Calculated properties

HSE06 (partly with r2SCAN force constants) + T-matrix and Boltzmann transport run on 4H-SiC [P63mc], La on Si's site, 4H polytype, quasi-cubic (k) Si site, charge -1, no free-carrier scattering, 1e20 defects/cm³, averaged over directions (remark: the same calculation in r2SCAN missed its lab check on dopants that give free carriers; the defect's scattering is probably a little low; from a small supercell, whose images affect the defect strongly) finished: κ_ph at 300 K for a 20 nm phonon-boundary scattering length = 25.3 W/(m·K), κ_ph at 300 K for a 100 nm phonon-boundary scattering length = 53.0 W/(m·K), κ_ph at 300 K for a 1000 nm phonon-boundary scattering length = 80.3 W/(m·K)
rev-vdW-DF2//r2SCAN+rVV10 run on δ-ZnCl2(100), reaction Zn(OCH3)* + Cl* → Zn vacancy + ZnCl(OCH3)(g) at a top Zn atom (originally bonded to 4 Cl), 1.82 nm² cell (remark: not checked against measurements) finished: ΔE_des of the etch product = 2.60 eV
r2SCAN on r2SCAN+rVV10 geometries run on bare W(110) surface, O atom (bonded to 3 W of the surface; one of 3 alike) of reacted O3 (split into 3 × O (on W)), adsorption density 0.88 nm⁻² (remark: other products may be lower) finished: ground-state QTAIM charge of O = -1.14 e, Bader charge of O with the core hole (hole charge included) = -0.77 e, Bader electrons gained by the adsorbate upon core-hole creation (overestimates the charge transfer) = 0.64, spread of the O 1s initial-state shifts across like atoms (highest minus lowest) = 0.11 eV
HSE06 run on diamond cubic Si [Fd-3m], migration of the Ca interstitial, path: the lowest for long-range travel, charge +2 finished: migration energy = 1.66 eV
r2SCAN+rVV10 with PBEsol's Born charges and ε∞ run on anatase cell of 8 TiO2 units with 1 of its titanium atoms replaced by zirconium, (001) film at +2% biaxial strain, space group P2, the ideal anatase cell's axes a ≤ b, single domain at 0 K and fixed strain (remark: this method missed its lab check; the cell is polar, so this may be a frozen ferroelectric's response) finished: effective dielectric constant perpendicular to the film plane over a ±1 MV/cm field range = 32.5, induced polarization along the film normal at E = 1 MV/cm = 2.79 μC/cm², out-of-plane energy storage density at 1 MV/cm = 1.39 J/cm³
ωB97M-V//ωB97X-D3(BJ) run on CHF=CH → C2H2 + F (gas phase), parent molecule: 2-fluorovinyl radical (remark: not checked against measurements) finished: BDE at 0 K = 1.97 eV
HSE06//r2SCAN+rVV10 run on OH-bearing a-InGaZnO4 + 5.2 HCl(ads)/nm² in a rearranged geometry, A = 1.16 nm² per surface cell (remark: a rebuilt layer, which a real surface needn't reach; one patch of a glass that a learned potential made) finished: energy of the highest occupied electronic state in the slab's upper half, with the vacuum level at zero = -8.40 eV, local LUMO energy in the slab's upper half (vacuum level as zero) = -4.11 eV
rev-vdW-DF2 run on IrAl [Pm-3m], (2 1 1) slab (remark: not checked against measurements) finished: specific surface energy = 2.4 J/m²
scalar-relativistic r2SCAN run on free pair of neutral nitrogen and palladium atoms, unrestricted formalism, lowest electronic state obtained finished: number of unpaired electrons (n_α − n_β) at r = 1.1 Å = 3, number of unpaired electrons (n_α − n_β) at r = 1.2 Å = 3, number of unpaired electrons (n_α − n_β) at r = 1.3 Å = 3, number of unpaired electrons (n_α − n_β) at r = 1.4 Å = 3, number of unpaired electrons (n_α − n_β) at r = 1.5 Å = 3, number of unpaired electrons (n_α − n_β) at r = 1.6 Å = 3
LDA run on Y-doped polar orthorhombic Hf0.5Zr0.5O2 (Pca2₁) with Y on 6.25% of cation sites and charge-compensating vacancies on 1.56% of O sites, ε = +2% (biaxial), (001) film, Hf15Zr15Y2O63 SQS supercell, uniform P reversal along the tetragonal-mediated path (remark: not checked against measurements; the tetragonal structure is no minimum here, so the path may pass by others) finished: ΔE_sw (switching barrier) = 45.7 meV per formula unit, energy of the switched state relative to the initial state, with the dopant sites unchanged = 13.4 meV per formula unit, P_s = ΔP/2 along the c axis = 46.1 μC/cm²
dielectric-dependent range-separated hybrid r2SCAN run on F on Se's site in free-standing monolayer GaSe finished: highest thermodynamically stable charge state = 1 e, minimum stable defect charge q_min = -1 e
DD-r2SCAN run on monoclinic HfO2 [P21/c], F interstitial defect (F_i), lowest-energy configuration for each charge state (remark: not checked against measurements) finished: ΔV_rel (q = -1, E_F = E_V) = 4.1 Å3, ΔV_rel (q = -1, E_F = E_C) = 2.9 Å3, dE_f/dε_∥ ((001) biaxial strain, tension positive, charge state -1, E_F = E_VBM) = 4 meV/%, dE^f/dε under [100] uniaxial tension, charge state -1, E_F = E_V = -23 meV/%
RPBE//rev-vdW-DF2 run on surface reaction Ti(NH2)F4_ads → Ti(NH2)F3_ads + F_ads on TiN(100), N/Ti termination (remark: this method puts whole depositions too far uphill) finished: ΔE_rxn (species adsorbed separately) = -0.06 eV
r2SCAN+rVV10 run on AlMe3 adsorbed on amorphous Si2N2O with 1.7 NH2, 3.4 OH and 3.4 NH per nm², coverage 0.85 × 10¹⁴ cm⁻², molecular state (remark: not checked against measurements; one small patch, and a learned potential made the glass; counts from the monomer, though the vapour can be largely dimers; the surface is metastable, as it has a lower form) finished: E_slab+ads − E_slab − E_ads,free = -1.43 eV
r2SCAN with a full core hole run on amorphous In-Ga-Zn-O (In:Ga:Zn = 1:1:4), O atom (neighbours Ga at 1.84 Å (which has 4 O), Zn at 1.92 Å (5 O), Zn at 1.95 Å (4 O)), defect-free, melt-quenched sample 3, broadened by 1 eV, energy scale aligned to the experimental peak of ZnO (remark: not checked against measurements; a learned potential made the glass) finished: maximum cross-section σ_max of the 1st of 3 O K-edge absorption peaks = 0.91 Mb, O K-edge XAS peak cross-section (peak 2 of 3) = 0.83 Mb, photoabsorption cross-section σ at the 3rd of 3 O K-edge peaks = 0.44 Mb
B2GP-PLYP-D3(BJ)//ωB97X-D3(BJ) run on gaseous AlH2Cl, name: chlorodihydridoaluminium finished: IP_vert = 11.17 eV, adiabatic ionization energy = 10.63 eV
PBE0-D3(BJ) run on the gas-phase reaction SnH3(iPr) → SnH4 + propene (remark: not checked against measurements) finished: ΔH^‡(298 K), single step = 333.8 kJ/mol, one-step activation entropy at 298 K and 1 bar = 0 J/(mol K)
LDA on r2SCAN+rVV10 geometries run on shorted FeCAP made of (001)-oriented Pca21 Hf0.5Zr0.5O2 and (111)-oriented, titanium-terminated TiN electrodes, 8 cation planes thick, ordered alloy, rock-salt TiN strained to fit the film, abrupt single-domain model, polarization counted from cubic fluorite, polarized from bottom to top, with one O vacancy in the outermost layer at the top interface, one per 79 Å², neutral cell (remark: not checked against measurements; the film became distorted at an interface) finished: VFE (uncorrected, relative to O2 at 0 K) = 5.76 eV
r2SCAN run on interstitial H in amorphous In-Ga-Zn oxide (In:Ga:Zn = 5:1:3), charge -1, with H bonded to In at 1.96 Å, In at 1.96 Å, and 2.57 Å from the nearest O (remark: a learned potential made the glass; this method's wavenumbers just missed their lab check) finished: largest harmonic wavenumber of the hydrogen vibrations = 1378 1/cm, net charge on H by Bader partitioning = -0.49 e
r2SCAN + a Boltzmann size-effect model run on AuCu3-type LuGa3, (110)-oriented single crystal, current direction [001], completely diffuse boundary scattering at the surfaces (remark: not checked against measurements; its bulk resistivity comes from a calculation that missed its lab check) finished: resistivity of a 5 nm wide square wire at 295 K = 31.7 μΩ-cm, resistivity of a 10 nm wide square wire at 295 K = 22.1 μΩ-cm, resistivity of a 20 nm wide square wire at 295 K = 17.1 μΩ-cm
r2SCAN-D4/SMD//B3LYP-D4 with 12 explicit outer waters run on reaction [Cu(H2O)6]²⁺ + CH4N2O ⇌ [Cu(CH4N2O)(H2O)5]²⁺ + H2O in aqueous solution, ligand, in any protonation state: urea (remark: the same calculation in ωB97M-V/SMD missed its lab check; the method's mean absolute error on like measurements is 1.9 log units) finished: log10 K_assoc at T = 25 °C = 0.4
rev-vdW-DF2 run on CH2NCH2* decomposition to CH2N* + CH2* on an Si-terminated PtSi(011) slab with axes labelled so that b < a < c (remark: this method missed its lab check) finished: reaction barrier measured from the adsorbed reactant = 0.94 eV
B2GP-PLYP-D3(BJ)//ωB97X-D3(BJ) run on the gas-phase dissociative electron attachment e⁻ + AlHEt → AlEt + H⁻ (remark: not checked against measurements) finished: E_th (thermochemical, 0 K) = 1.47 eV
DD-PBE0 run on single H2 molecule in an interstitial position in amorphous 1:2 Ga-Zn oxide (remark: a learned potential made the glass; not checked against measurements) finished: spread (1σ) over sites adjacent to voids in the lowest elementary-step barrier for H2 cleavage into one cation-bound H and a hydroxyl at charge 0 = 0.20 eV, site-to-site standard deviation of the lowest activation energy for a single H2 hop (sites beside voids, charge 0) = 0.32 eV